crystal  space group  method  remark  density of states within about 0.2 eV of the Fermi energy [states/eV per atom]
MgScZnPt  P4mm  HSE06 hybrid DFT  -  0.436
In₂Sn  C2/m  r2SCAN meta-GGA  doubtful  0.443